ordered Hg0.25Zn0.75Te in Pm | DFT-r2SCAN | calculated widest band gap in the vicinity of the Fermi level 0.996 eV | calculated highest occupied to lowest unoccupied eigenvalue gap 0.996 eV